DFT results

beta-Ga2O3 in C2/m, defect pair of chlorine incorporated on the oxygen sublattice and beryllium incorporated on the gallium sublattice, charge 0, on the Ga site with 4 O at 1.84 to 1.87 Å and the O site with 3 Ga at 1.84 to 1.94 Å, atom: Cl with 1 Be at 2.21 Å, 2 Ga at 2.35 Å and 2 O at 2.86 to 2.87 Å, part of the defect by PBEsol ΔSCF on r2SCAN geometries (remark: such values missed their lab check, which had only other elements) -> Cl 2p BE shift referenced to the chlorine-on-oxygen defect with charge +1 -0.81 eV